Calculated properties

Crystal	Symmetry	Case	Method	Remark	Result
monoclinic gallium sesquioxide	-	Sn-N pair (Sn_Ga–N_O), lowest-energy configuration for each charge state	HSE06	the pair may not be bound; not checked against measurements	ΔV_rel (q = +2, E_F = E_V) 9.9 Å³; ΔV_rel (q = +2, E_F = E_C) 24.7 Å³; formation energy shift per percent of tensile biaxial (001) strain, q = +2, at E_F = E_V -313 meV/%; strain derivative of the defect formation energy under uniaxial tension along [100], charge state +2, Fermi level at the VBM -130 meV/%
Cu2O	Pn-3m	N on O's site next to N on O's site, in its lowest form at each charge	r²SCAN	the spin is unsure; not checked against measurements	ΔV_rel (q = +1, E_F = E_V) -2.5 Å³; ΔV_rel (q = +1, E_F = E_C) 0.4 Å³
alpha-Al2O3	R-3c	La on Al's site next to Y on Al's site, in its lowest form at each charge	DD-r2SCAN	not checked against measurements	relaxation volume in charge state 0 30.1 Å³; rate of change of formation energy with (001) in-plane biaxial tensile strain at charge 0 -1117 meV/%; strain sensitivity of the defect formation energy under [100] uniaxial tensile stress, signed minimum over orientations (q = 0) -414 meV/%; maximum ∂E_form/∂ε over orientations, uniaxial tension along [100] with lateral relaxation, charge state 0 -376 meV/%
alpha-gallium mononitride	-	H-In pair (H_i–In_Ga), lowest-energy configuration for each charge state	DD-r2SCAN	not checked against measurements	ΔV_rel (q = +1, E_F = E_V) 10.4 Å³; ΔV_rel (q = +1, E_F = E_C) 16.4 Å³; formation energy shift per percent of tensile biaxial (001) strain, q = +1, at E_F = E_V -220 meV/%; lowest slope of formation energy vs. tensile strain among defect orientations, uniaxial stress along [100], charge +1, Fermi level at the valence band maximum -106 meV/%; max ∂E_form/∂ε for [100] uniaxial stress, tension positive, maximum taken over orientations, charge state q = +1, ε_F = VBM -58 meV/%
Al3Ni2	P-3m1	F at a vacancy trap on the Al sublattice, most stable of the nonequivalent Al vacancy sites, F neighboring 2 Al, one Ni displaced from its regular site to a lattice site of Al	r²SCAN	rough, from a coarse k-mesh	relaxation volume 0.8 Å³
Si2N2O	Cmc21	interstitial Ca, in the lowest form on its migration path	HSE06	not checked against measurements	ΔV_rel (q = +2, E_F = E_V) 0.7 Å³; ΔV_rel (q = +2, E_F = E_C) 19.3 Å³
alpha-quartz SiO2	P3221	C on O's site next to N on O's site, in its lowest form at each charge	DD-r2SCAN	depends on the cell's size; not checked against measurements	ΔV_rel (q = +1, E_F = E_V) -24.9 Å³; ΔV_rel (q = +1, E_F = E_C) -4.2 Å³; formation energy shift per percent of tensile biaxial (001) strain, q = +1, at E_F = E_V 131 meV/%; lowest slope of formation energy vs. tensile strain among defect orientations, uniaxial stress along [100], charge +1, Fermi level at the valence band maximum -17 meV/%; max ∂E_form/∂ε for [100] uniaxial stress, tension positive, maximum taken over orientations, charge state q = +1, ε_F = VBM 135 meV/%
4H-SiC	P63mc	C on Si's site next to Mg on Si's site, in its lowest form at each charge	HSE06	not checked against measurements	ΔV_rel (q = -1, E_F = E_V) -2.5 Å³; ΔV_rel (q = -1, E_F = E_C) -2.8 Å³; formation energy shift per percent of tensile biaxial (001) strain, q = -1, at E_F = E_V 85 meV/%; lowest slope of formation energy vs. tensile strain among defect orientations, uniaxial stress along [100], charge -1, Fermi level at the valence band maximum 12 meV/%; max ∂E_form/∂ε for [100] uniaxial stress, tension positive, maximum taken over orientations, charge state q = -1, ε_F = VBM 61 meV/%
hexagonal germanium(IV) oxide	-	vacancy-F pair (Va_O–F_O), lowest-energy configuration for each charge state	HSE06	not checked against measurements	ΔV_rel (q = -1, E_F = E_V) -17.6 Å³; ΔV_rel (q = -1, E_F = E_C) -26.6 Å³; formation energy shift per percent of tensile biaxial (001) strain, q = -1, at E_F = E_V 50 meV/%; lowest slope of formation energy vs. tensile strain among defect orientations, uniaxial stress along [100], charge -1, Fermi level at the valence band maximum 1 meV/%; max ∂E_form/∂ε for [100] uniaxial stress, tension positive, maximum taken over orientations, charge state q = -1, ε_F = VBM 30 meV/%
cubic boron monoarsenide	-	substitutional Mn impurity at the B site (Mn_B), lowest-energy configuration for each charge state	HSE06	not checked against measurements	ΔV_rel (q = -1, E_F = E_V) 18.0 Å³; ΔV_rel (q = -1, E_F = E_C) 19.1 Å³; formation energy shift per percent of tensile biaxial (001) strain, q = -1, at E_F = E_V -249 meV/%; strain derivative of the defect formation energy under uniaxial tension along [110], charge state -1, Fermi level at the VBM -122 meV/%
wurtzite aluminium nitride	-	Zr-S pair (Zr_Al–S_N), lowest-energy configuration for each charge state	r²SCAN	not checked against measurements	ΔV_rel (q = -1, E_F = E_V) 23.5 Å³; ΔV_rel (q = -1, E_F = E_C) 16.8 Å³; formation energy shift per percent of tensile biaxial (001) strain, q = -1, at E_F = E_V -540 meV/%; lowest slope of formation energy vs. tensile strain among defect orientations, uniaxial stress along [100], charge -1, Fermi level at the valence band maximum -206 meV/%; max ∂E_form/∂ε for [100] uniaxial stress, tension positive, maximum taken over orientations, charge state q = -1, ε_F = VBM -186 meV/%
bixbyite yttrium sesquioxide	-	vacancy-Si pair (Va_Y–Si_Y), lowest-energy configuration for each charge state	r²SCAN	not checked against measurements	ΔV_rel (q = -2, E_F = E_V) -3.6 Å³; ΔV_rel (q = -2, E_F = E_C) -12.3 Å³; (dE_f/dε_∥)_min over orientations, (001) biaxial strain, tension positive, q = -2, E_F = E_VBM -74 meV/%; max. slope of formation energy vs. (001) biaxial tensile strain across orientational variants of the defect, q = -2, E_F = VBM 101 meV/%; lowest slope of formation energy vs. tensile strain among defect orientations, uniaxial stress along [110], charge -2, Fermi level at the valence band maximum -36 meV/%; max ∂E_form/∂ε for [110] uniaxial stress, tension positive, maximum taken over orientations, charge state q = -2, ε_F = VBM 55 meV/%
bixbyite diindium trioxide	Ia-3	Mg-Hf pair (Mg_In–Hf_In), lowest-energy configuration for each charge state	HSE06	not checked against measurements	ΔV_rel (q = +1, E_F = E_V) -4.4 Å³; ΔV_rel (q = +1, E_F = E_C) 1.5 Å³
fluorite calcium difluoride	-	interstitial Au atom (Au_i), at the lowest point of the migration energy curve	r²SCAN	not checked against measurements	ΔV_rel (q = +1, E_F = E_V) 21.0 Å³; ΔV_rel (q = +1, E_F = E_C) 31.7 Å³
baddeleyite-type hafnium(IV) oxide	-	S-C pair (S_O–C_O), lowest-energy configuration for each charge state	DD-r2SCAN	not checked against measurements	ΔV_rel (q = +1, E_F = E_V) 5.0 Å³; ΔV_rel (q = +1, E_F = E_C) 6.3 Å³
AlZr	Cmcm	vacancy-N pair (Va_Zr–N_i)	r²SCAN	only metastable, as the same atoms are lower as a pair	Ω_rel (supercell size: 192 sites) -3.6 Å³; shortest defect–Al distance 1.99 Å; separation between the N defect and the vacancy center 2.49 Å
zircon-type ZrSiO4	-	Y-Y pair (Y_Zr–Y_Zr), lowest-energy configuration for each charge state	HSEsol	the pair may not be bound; not checked against measurements	ΔV_rel (q = -2, E_F = E_V) 17.0 Å³; ΔV_rel (q = -2, E_F = E_C) 8.9 Å³; formation energy shift per percent of tensile biaxial (001) strain, q = -2, at E_F = E_V -319 meV/%; strain derivative of the defect formation energy under uniaxial tension along [100], charge state -2, Fermi level at the VBM -151 meV/%
MgO (magnesium monoxide)	Fm-3m	interstitial S atom (S_i), at the lowest point of the migration energy curve	r²SCAN	a rival form or path lies close; not checked against measurements	ΔV_rel (q = +2, E_F = E_V) 30.1 Å³; ΔV_rel (q = +2, E_F = E_C) 49.7 Å³
monoclinic zirconium(IV) oxide	-	vacancy-Nb pair (Va_O–Nb_Zr), lowest-energy configuration for each charge state	r²SCAN	not checked against measurements	ΔV_rel (q = -1, E_F = E_V) 0.4 Å³; ΔV_rel (q = -1, E_F = E_C) 0.3 Å³
zincblende zinc monosulfide	-	vacancy-Ag pair (Va_Zn–Ag_Zn), lowest-energy configuration for each charge state	HSEsol	the pair may not be bound; not checked against measurements	ΔV_rel (q = -3, E_F = E_V) -1.6 Å³; ΔV_rel (q = -3, E_F = E_C) -29.6 Å³; (dE_f/dε_∥)_min over orientations, (001) biaxial strain, tension positive, q = -3, E_F = E_VBM 3 meV/%; max. slope of formation energy vs. (001) biaxial tensile strain across orientational variants of the defect, q = -3, E_F = VBM 13 meV/%; lowest slope of formation energy vs. tensile strain among defect orientations, uniaxial stress along [110], charge -3, Fermi level at the valence band maximum -1 meV/%; max ∂E_form/∂ε for [110] uniaxial stress, tension positive, maximum taken over orientations, charge state q = -3, ε_F = VBM 7 meV/%
ordered Hf0.5Zr0.5O2	Pc	Ti-Mg pair (Ti_Hf–Mg_Hf), ordered phase of the alloy, minimum-energy defect configuration at each q	DD-r2SCAN	not checked against measurements	relaxation volume in charge state 0 -2.5 Å³; rate of change of formation energy with (001) in-plane biaxial tensile strain at charge 0 43 meV/%; formation energy change per unit tensile strain under [100] uniaxial stress, defect charge 0 19 meV/%
zincblende indium monophosphide	F-43m	S-P pair (S_P–P_In), lowest-energy configuration for each charge state	DD-r2SCAN	-	ΔV_rel (q = +1, E_F = E_V) -5.8 Å³; ΔV_rel (q = +1, E_F = E_C) 8.3 Å³; formation energy shift per percent of tensile biaxial (001) strain, q = +1, at E_F = E_V 23 meV/%; lowest slope of formation energy vs. tensile strain among defect orientations, uniaxial stress along [110], charge +1, Fermi level at the valence band maximum -48 meV/%; max ∂E_form/∂ε for [110] uniaxial stress, tension positive, maximum taken over orientations, charge state q = +1, ε_F = VBM 71 meV/%
hafnon (hafnium(IV) silicate)	-	interstitial Au atom (Au_i), at the lowest point of the migration energy curve	r²SCAN	not checked against measurements	ΔV_rel (q = +1, E_F = E_V) 14.0 Å³; ΔV_rel (q = +1, E_F = E_C) 18.0 Å³
zinc-blende GaP	F-43m	Sn on P's site, in its lowest form at each charge	r²SCAN	not checked against measurements	ΔV_rel (q = -1, E_F = E_V) 15.4 Å³; ΔV_rel (q = -1, E_F = E_C) 18.5 Å³; formation energy shift per percent of tensile biaxial (001) strain, q = -1, at E_F = E_V -97 meV/%; strain derivative of the defect formation energy under uniaxial tension along [110], charge state -1, Fermi level at the VBM -48 meV/%
BN (boron nitride)	F-43m	S-S pair (S_N–S_N), lowest-energy configuration for each charge state	HSE06	not checked against measurements	relaxation volume in charge state 0 21.3 Å³; min. slope of formation energy vs. (001) biaxial tensile strain across orientational variants of the defect, charge 0 -876 meV/%; upper bound over defect orientations of the formation energy change per unit tensile biaxial strain in the (001) plane, defect charge 0 -809 meV/%; strain sensitivity of the defect formation energy under [110] uniaxial tensile stress, signed minimum over orientations (q = 0) -459 meV/%; maximum ∂E_form/∂ε over orientations, uniaxial tension along [110] with lateral relaxation, charge state 0 -360 meV/%
Ti (titanium)	P63/mmc	vacancy-trapped helium, nearest neighbors of He: 3 Ti	r²SCAN	rough, from a coarse k-mesh	relaxation volume -0.4 Å³
elemental silicon-I	-	Cl-S pair (Cl_i–S_Si), lowest-energy configuration for each charge state	r²SCAN	-	relaxation volume in charge state 0 21.2 Å³; min. slope of formation energy vs. (001) biaxial tensile strain across orientational variants of the defect, charge 0 -215 meV/%; upper bound over defect orientations of the formation energy change per unit tensile biaxial strain in the (001) plane, defect charge 0 -58 meV/%; strain sensitivity of the defect formation energy under [110] uniaxial tensile stress, signed minimum over orientations (q = 0) -159 meV/%; maximum ∂E_form/∂ε over orientations, uniaxial tension along [110] with lateral relaxation, charge state 0 28 meV/%
diamond-cubic Ge	Fd-3m	Se on Ge's site, in its lowest form at each charge	r²SCAN	-	relaxation volume in charge state 0 15.9 Å³; rate of change of formation energy with (001) in-plane biaxial tensile strain at charge 0 -93 meV/%; formation energy change per unit tensile strain under [110] uniaxial stress, defect charge 0 -45 meV/%
cubic scandium sesquioxide	-	interstitial S atom (S_i), at the lowest point of the migration energy curve	GGA-PBEsol	a rival form or path lies close; not checked against measurements	ΔV_rel (q = +2, E_F = E_V) 15.5 Å³; ΔV_rel (q = +2, E_F = E_C) 17.4 Å³
anatase titanium(IV) oxide	-	interstitial Pd atom (Pd_i), at the lowest point of the migration energy curve	GGA-PBEsol	not checked against measurements	ΔV_rel (q = +2, E_F = E_V) 9.7 Å³; ΔV_rel (q = +2, E_F = E_C) 7.3 Å³
wurtzite zinc monoxide	-	vacancy-Ag pair (Va_O–Ag_Zn), lowest-energy configuration for each charge state	HSEsol	not checked against measurements	ΔV_rel (q = +1, E_F = E_V) 11.7 Å³; ΔV_rel (q = +1, E_F = E_C) 14.1 Å³; formation energy shift per percent of tensile biaxial (001) strain, q = +1, at E_F = E_V -123 meV/%; lowest slope of formation energy vs. tensile strain among defect orientations, uniaxial stress along [100], charge +1, Fermi level at the valence band maximum -47 meV/%; max ∂E_form/∂ε for [100] uniaxial stress, tension positive, maximum taken over orientations, charge state q = +1, ε_F = VBM -27 meV/%
RhSi (rhodium monosilicide)	Pnma	He_i migration, migration through the Si site with He kicking out its occupant, at the energy maximum of the 3D diffusion pathway, He adjacent to 4 Rh and 3 Si, off-lattice host Si	r²SCAN	rough, from a coarse k-mesh	relaxation volume 10.0 Å³